Calculated properties

Calculations on the aqueous-phase scission of the Si-O linkage by F⁻ in the Si(CH3)F2-OSiH3 cluster representing a low-κ organosilicate dielectric (3 additional explicit water molecules, 1 M etchant, associative mechanism) with ωB97M-V/SMD//B3LYP-D4 (remark: this method missed its lab check; no saddle was found, so a constrained structure stands in for it) yield a Gibbs energy of the second transition state relative to the separated reactants (Si-O breaks, 25 °C) of 75.9 kJ/mol.
Calculations on H3O⁺-mediated Si–C bond hydrolysis in Si(OH)3–CH3 (low-k SiCOH cluster model) in aqueous solution (1 further explicit water, etchant at 1 mol/L, dissociative path) with LC-ωPBE-D3(BJ)/SMD//B3LYP-D4 (remark: this method missed its lab check; in ωB97M-V/SMD it lies below a neighboring minimum, so is no barrier from that side; with so few waters the separated reactants lie too high, so the etchant seems too reactive) yield a Gibbs energy of the second transition state relative to the separated reactants (H transfer, 25 °C) of 140.8 kJ/mol.
With PBE0-D3(BJ)/SMD//B3LYP-D4, we obtain for the aqueous cleavage of the Ge-Ge bond of Ge(GeH3)(OH)F-GeH3 (a cluster model of germanium) by HF2⁻ (3 further explicit waters, etchant at 1 mol/L, associative path) (remark: this method missed its lab check; no saddle was found, so a constrained structure stands in for it) a Gibbs energy of the second transition state relative to the separated reactants (Ge-Ge breaks, 25 °C) of 125.6 kJ/mol.
Calculations on the B-O bond-breaking step in the acid hydrolysis of borosilicate glass by aqueous H3O⁺ (cluster model B(OH)2-OSi(OH)3) (6 additional explicit water molecules, 1 M etchant, associative mechanism) with ωB97M-V/SMD//B3LYP-D4 (remark: this method missed its lab check; in ωB97M-V/SMD it lies below a neighboring minimum, so is no barrier from that side; probably too high, as the hydronium must stay beside the bond) yield a Gibbs energy of the second transition state relative to the separated reactants (2 H transfers, 25 °C) of 49.4 kJ/mol and a Gibbs energy of the third transition state relative to the separated reactants (B-O breaks and H transfer, 25 °C) of 50.9 kJ/mol.
Calculations on the aqueous cleavage of the Mo-O bond of MoO2(OH)-OMoO2OH (a cluster model of MoO3) by F⁻ (6 further explicit waters, etchant at 1 mol/L, a path on which the metal first binds the new group) with ωB97M-V/SMD//B3LYP-D4 (remark: this method missed its lab check; no saddle was found, so a constrained structure stands in for it; includes the metal's uptake of water; the metal may hold too few waters; forms with a further bridge, which can be much lower, were left out) yield a Gibbs energy of the second transition state relative to the separated reactants (Mo-O breaks, 25 °C) of -20.7 kJ/mol.
With DLPNO-CCSD(T)/CBS//B3LYP-D4 plus ωB97M-V/SMD solvation, we obtain for the aqueous cleavage of the Si-N bond of Si(NH2)3-NH2 (a cluster model of silicon nitride) by OH⁻ (2 further explicit waters, etchant at 1 mol/L, associative path) (remark: this method missed its lab check; in ωB97M-V/SMD it lies below a neighboring minimum, so is no barrier from that side) a Gibbs energy of the second transition state relative to the separated reactants (H transfer, 25 °C) of 39.3 kJ/mol.
Calculations on the aqueous cleavage of the In-As bond of In(OH)2(H2O)-AsH2 (a cluster model of InAs) by water (4 further explicit waters, in pure water, hydrolysis) with PBE0-D3(BJ)/SMD//B3LYP-D4 (remark: this method missed its lab check; in ωB97M-V/SMD it lies below a neighboring minimum, so is no barrier from that side; includes the metal's uptake of water; the metal may hold too few waters) yield a Gibbs energy of the second transition state relative to the separated reactants (In-As breaks, 25 °C) of 49.9 kJ/mol.
Calculations on the aqueous cleavage of the Si-H bond of SiH(SiH3)2-H (a cluster model of silicon) by HF (2 further explicit waters, etchant at 1 mol/L, associative path) with r2SCAN-D4/SMD//B3LYP-D4 (remark: this method missed its lab check; in ωB97M-V/SMD it lies below a neighboring minimum, so is no barrier from that side) yield a Gibbs energy of the second transition state relative to the separated reactants (Si-H breaks and H transfer, 25 °C) of 103.9 kJ/mol.